First-principles data

crystal, space group, case, functional, remark, result
Si–N bond-breaking reaction of the SiCN model cluster Si(CH3)(NH2)2-NHSiH3 with HO2⁻ (O–O bond retained) in water, -, "3 added explicit waters, c(etchant) = 1 mol/L, associative path instead of the lowest path located", ωB97M-V/C-PCM//B3LYP-D4, this method missed its lab check; ωB97M-V's Si-N barriers are far below those from measured etch rates, "effective activation Gibbs energy at 25 °C (maximum rise above the lowest preceding minimum, reactants included) 71.9 kJ mol⁻¹"
second transition state in the aqueous cleavage of the Y-O bond of Y(OH)2(H2O)-OSi(OH)3 (a cluster model of a silicate of Y) by HF with H3O⁺, -, "3 further explicit waters, etchant at 1 mol/L, its parts already together, a path on which the metal first binds the new group; at this point: Y-O breaks", B3LYP-D4/C-PCM, -, Y–O distance to the leaving group 3.068 Å; magnitude of the imaginary frequency ν‡ 88 cm⁻¹
m-hafnium(IV) oxide, -, "Ni interstitial (Ni_i), N↑ − N↓ equivalent to 1 μB at q = -1 and 0 μB at q = -2", HSE06, one charge is never the lowest (negative U); a lower electronic state was found; the host also self-traps holes; such energies were too low in their lab check, "Eem^vert (h⁺ capture, initial q = -2) 3.34 eV"
cubic Y2O3, Ia-3, "interstitial In, in the lowest form on its migration path", PBEsol, not checked against measurements, "lowest eigenvalue of the elastic dipole tensor in charge state +1, with the Fermi level at the VBM (positive for lattice expansion) 14.4 eV; middle of the three eigenvalues of the elastic dipole P, charge state q = +1, Fermi level pinned at the VBM, P > 0 for expansion 14.4 eV; P1 in the +1 charge state for EF = Ev (elastic dipole principal values ordered P1 ≥ P2 ≥ P3, positive for dilatation of the crystal) 23.7 eV"
In-O bond breaking by HF2⁻(aq) in In2O3 modeled as an InF2(H2O)-OIn(OH)2(H2O) cluster, -, "plus 3 explicit H2O, etchant conc. 1 M, route beginning with attachment of the incoming group to the metal", ωB97M-V/C-PCM//B3LYP-D4, "this method missed its lab check; includes the metal's uptake of water; the metal may hold too few waters; forms with a further bridge, which can be much lower, were left out", "G_rel of the reactant complex (RC) at 25 °C, with the infinitely separated reactants set to zero -112.5 kJ mol⁻¹; activation free energy from the separated reactants to the first transition state (In–F bond formation) at 25 °C -82.7 kJ mol⁻¹; Gibbs energy of the In–F bond-forming transition state (TS2) at 25 °C measured from the reactants at infinite separation -101.8 kJ mol⁻¹; relative Gibbs energy of IM3 (bond unbroken, new non-aqua ligand on the metal center, separated reactants = 0, 25 °C) -85.4 kJ mol⁻¹"
"AlN(0001) partially F-terminated, 3 F to every 4 top-layer Al", -, "recoil ejection of F from the surface, topmost F, bonded to 1 surface Al atom, initial velocity along the outward normal, 1.00 nm² supercell, T = 0 K", HSE06 on r2SCAN geometries, not checked against measurements, single-point removal energy of neutral F with no geometry optimization 6.84 eV
gas-phase conversion of AlH(CH3)2 to AlH(CH3)Br via protonolysis by HBr with release of CH4, -, -, transition-state theory with Eckart tunneling on PBE0-D3(BJ)//ωB97X-D3(BJ), the same calculation in ωB97M-V missed its lab check on rates, decadic logarithm of the reaction rate constant in cm³ per molecule per second at 100 °C in the high-pressure limit -11.6; decadic logarithm of the reaction rate constant in cm³ per molecule per second at 200 °C in the high-pressure limit -11.9; decadic logarithm of the reaction rate constant in cm³ per molecule per second at 300 °C in the high-pressure limit -12.0; decadic logarithm of the reaction rate constant in cm³ per molecule per second at 400 °C in the high-pressure limit -12.1
0/−1 couple of [WF4(OH)(H2O)] in water, -, -, r2SCAN-D4/SMD//B3LYP-D4 with no outer waters and a literature proton hydration energy, the same calculation in ωB97M-V/SMD missed its lab check; the method's mean absolute error on like measurements is 0.26 V, standard half-cell reduction potential versus SHE -0.67 V
migration of the H atom from a deeper site toward the Al-terminated (100) surface of NiAl, -, "H_sub → H_ads without quantum tunneling, 1.5 atoms nm⁻², minimum-energy sites, subsurface site taken within the first 2.15 Å", rev-vdW-DF2 + harmonic transition-state theory, not checked against measurements, base-10 logarithm of the rate constant in s⁻¹ at 200 °C 12.1; base-10 logarithm of the rate constant in s⁻¹ at 300 °C 12.3; base-10 logarithm of the rate constant in s⁻¹ at 400 °C 12.4
hafnium zirconate (HfZrO4), "Pc, monoclinic", "C–Mg defect pair (CO–MgHf), polar orthorhombic phase, Hf and Zr in alternate (001) planes, charge -2, on the O site with 2 Hf at 2.04 to 2.14 Å and 1 Zr at 2.17 Å, atom: Mg with 6 O at 1.98 to 2.40 Å and 1 C at 2.21 Å, part of the defect", r2SCAN ΔSCF, "such values missed their lab check, which had only other elements; the frozen core may make Mg's shifts 10 to 20% too large", "ΔEB(Mg 2p) relative to Mg_Hf (q = -2) -0.38 eV; Mg 2p BE shift due to initial-state effects, relative to the Mg-on-Hf defect at q = -2 -0.18 eV; final-state screening term in ΔEB(Mg 2p) relative to Mg_Hf(q = -2) -0.20 eV"
amorphous SiO2 slab bearing 4.1 OH per square nanometer of surface, -, "band of the antisymmetric C-H stretch of CH3 bonded to C (2 modes per cell) at the reacting site before the step O-H* + O-Ru(EtCp)* → (O)2Ru* + EtCpH (earlier: Ru(EtCp)(dmpd) binds at O-H and loses dmpd as Hdmpd; dmpd = 2,4-dimethylpentadienyl), cell covering 1.5 square nanometres", rev-vdW-DF2, "one small patch, and a learned potential made the glass", ⟨d⟩ of the stretching bonds 1.102 Å
amorphous SiOₓ with x = 1.75 (modelled as Si40O70), -, "one HF molecule, at one cell's bottleneck, in a ring of 10 Si and 9 O atoms, centred 1.97 Å from the nearest atom of the undisturbed glass, closest contact H to O 1.49 Å", transition-state theory on r2SCAN+rVV10, not checked against measurements; the glass is a bond-switching model; may hold only below about 10^3 Pa; uncertain by an order of magnitude or more; a real film may be far more permeable, "log10(P in mol/m/s/Pa) for the given cell, dilute-gas regime, 25 °C -17.3"